With hybrid DFT (HSE06), we obtain for ordered Ba0.5Sr1.5Zn (#99) a theoretical band gap of 0.00 eV.